DFT results

| crystal | space group | method | ω_max(Γ) of the simulation cell [cm^-1] |
|---|---|---|---|
| cubic HfO2 | Fm-3m | DFT (PBEsol) | 701.8 |